Computed values

CaRhAsF in P4/nmm, tetragonal, neutral F monovacancy, 32 atoms per supercell; r²SCAN+SOC; density of states within about 0.4 eV of the Fermi level 0.445 states/eV per atom
Sc3P in Pnma, neutral P vacancy, 32-atom cell; DFT-PBEsol; density of states within about 0.4 eV of the Fermi level 1.179 states/eV per atom
PtPd6Ag in Fm-3m, Fe substituting for Pd, 1 in 24; DFT (r2SCAN) (remark: doubtful: the cells may be in different spin or electronic states, so their differences needn't come from the stated change); density of states within about 0.4 eV of the Fermi level 1.040 states/eV per atom
In4Au3SnBi in P3m1, trigonal; rev-vdW-DF2; density of states within about 0.4 eV of the Fermi level 0.368 states/eV per atom
Co3Ni4 in I4/mmm, tetragonal; BLYP; density of states within about 0.4 eV of the Fermi level 1.168 states/eV per atom; spin polarisation near the Fermi level -66.07 %; largest spin moment on one atom 1.649 μB
Ag7Cu in P-1; r²SCAN+SOC (remark: doubtful: the k-mesh, or the interpolation on it, may be too coarse); density of states within about 0.4 eV of the Fermi level 0.237 states/eV per atom
Sc3URe8 in P3m1, trigonal; hybrid DFT (HSE06); density of states within about 0.4 eV of the Fermi level 0.556 states/eV per atom; spin polarisation near the Fermi level -7.61 %; largest spin moment on one atom 1.867 μB
Fe5Co3B8 in Pmm2, orthorhombic, Mn atom occupying a Fe lattice site (site 2 of 5), 20% Mn-doped; optB86b-vdW; density of states within about 0.4 eV of the Fermi level 0.674 states/eV per atom; spin polarisation near the Fermi level -22.06 %; net spin moment of the cell 5.133 μB; largest spin moment on one atom 1.613 μB
yttrium hexaboride (YB6) in Pm-3m, cubic, Sb atom occupying an Y lattice site, 1 of 8 replaced; r²SCAN+rVV10; density of states within about 0.4 eV of the Fermi level 0.188 states/eV per atom
CuMn2S4 in I41/amd, tetragonal, Zn atom occupying a Mn lattice site, 1 of 8 replaced; DFT-PBEsol; density of states within about 0.4 eV of the Fermi level 0.441 states/eV per atom; spin polarisation near the Fermi level -38.22 %; net spin moment of the cell 18.53 μB; largest spin moment on one atom 2.534 μB
HfMo11Ge4 in C2, monoclinic, pair arrangement: intermediate; DFT-PBEsol; density of states within about 0.4 eV of the Fermi level 0.480 states/eV per atom
FeV2O4 in Fd-3m, cubic, Au atom occupying a Fe lattice site, 1 of 4 replaced; DFT-PBEsol; density of states within about 0.4 eV of the Fermi level 0.743 states/eV per atom; spin polarisation near the Fermi level 82.63 %; net spin moment of the cell 2.865 μB; largest spin moment on one atom 3.181 μB